Within MACE-MPA-0 (machine-learned potential), ordered Ta0.25Nb0.75Co2 (Imm2) is found to have a formation energy of -0.2 eV per atom.
Within r²SCAN, Au6 Ca3 Ge1 Si5 (Fmm2) (remark: doubtful: it includes the strain energy of another functional's geometry) is found to have a formation energy of -0.5 eV per atom.
Within PET-MAD-S 1.6 (machine-learned potential), C2 Hf1 Mo1 N2 Ta1 Zr1 (C2/m) is found to have a formation energy of -1.1 eV per atom.
Ba3 O5 Si1 (P-43m) was studied in PBEsol+D4, where its formation energy equals -3.0 eV per atom.
Within HSE06, Au1 Br1 Ca2 O2 (R-3m) is found to have a formation energy of -2.1 eV per atom.
Within SevenNet-0 (machine-learned potential), Ga1 Ni1 Ti1 (P-62m) is found to have a formation energy of -0.6 eV per atom.
Within r²SCAN, La1 Ni14 Y3 (R3m) is found to have a formation energy of -0.3 eV per atom.
Within PET-OMAD-S+D3(BJ) (machine-learned potential), ordered Ti2Ru3BiSb0.5As0.5 (Cm) is found to have a formation energy of -0.4 eV per atom.
Within OFR2, Au2 Ta3 (I4/mmm) (remark: doubtful: it includes the strain energy of another functional's geometry) is found to have a formation energy of -0.2 eV per atom.
ordered Zn0.25Cd0.75S0.25Se0.5Te0.25 (Amm2) was studied in PBEsol+D3(BJ) (remark: doubtful: it includes the strain energy of another functional's geometry), where its formation energy equals -0.4 eV per atom.
Within PET-OMAD-S (machine-learned potential), ordered Mg0.5Zn0.5Pb2Sn2Te5 (Pm) is found to have a formation energy of -0.4 eV per atom.
Al1 La2 Si1 (Pmc21) was studied in r²SCAN, where its formation energy equals -0.6 eV per atom.
Ca1 Ir1 O3 (R-3) was studied in r²SCAN, where its formation energy equals -1.8 eV per atom.
Within r2SCAN+D3(BJ), In2 S4 Se1 (C2/m) is found to have a formation energy of -0.5 eV per atom.
Ag1 Al2 Co1 (Fm-3m) was studied in r²SCAN, where its formation energy equals -0.1 eV per atom.
As2 Sc3 Se1 (Immm) was studied in HSE06 (remark: doubtful: it includes the strain energy of another functional's geometry), where its formation energy equals -1.7 eV per atom.
Ir2 La3 Pt1 Sn3 (P-62m) was studied in r2SCAN+SOC (remark: doubtful: it includes the strain energy of another functional's geometry), where its formation energy equals -0.9 eV per atom.
Ir1 Mo4 Ru1 W2 (Pmmm) was studied in HSE06, where its formation energy equals 0.0 eV per atom.
Within r²SCAN, B1 Ru6 Sc2 (Fm-3m) is found to have a formation energy of -0.3 eV per atom.
ordered Hf0.75Zr0.25MnRhGe (P-43m) was studied in HSE06, where its formation energy equals -0.3 eV per atom.
Within r2SCAN+SOC, Zr3N2 (R3m) (remark: doubtful: it includes the strain energy of another functional's geometry) is found to have a formation energy of -1.5 eV per atom.
Fe1 Ni6 (I4/mmm) was studied in r²SCAN, where its formation energy equals 0.0 eV per atom.
Al5 Co4 Ir1 (P4/mmm) was studied in PBEsol, where its formation energy equals -0.7 eV per atom.
Within SevenNet-l3i5 (machine-learned potential), Cd2Hg2ZnTe5 (I-4m2) is found to have a formation energy of -0.3 eV per atom.
Within r²SCAN, Cu2 Mg3 Rh1 (P-3m1) is found to have a formation energy of -0.2 eV per atom.
Within PET-OMat-S (machine-learned potential), ordered Pt3Si0.25Ge0.75 (P-42m) is found to have a formation energy of -0.3 eV per atom.
Within r2SCAN+rVV10, ordered Hf0.25Ti0.75TaCr (P2/m) (remark: doubtful: it includes the strain energy of another functional's geometry) is found to have a formation energy of 0.1 eV per atom.
Pt3 Si3 Ti2 Zr1 (P3m1) was studied in WC (remark: doubtful: it includes the strain energy of another functional's geometry), where its formation energy equals -1.0 eV per atom.
Within mBEEF, Pd8 W1 (I4/mmm) (remark: doubtful: it includes the strain energy of another functional's geometry) is found to have a formation energy of -0.1 eV per atom.
Within PBEsol, ordered Ba5As1.5P1.5 (Amm2) is found to have a formation energy of -1.0 eV per atom.
Cu10 In1 Rh1 (Cm) was studied in LDA (remark: doubtful: it includes the strain energy of another functional's geometry), where its formation energy equals 0.0 eV per atom.
Mo3 S10 Ta1 W1 (Cm) was studied in LDA (remark: doubtful: it includes the strain energy of another functional's geometry), where its formation energy equals -1.2 eV per atom.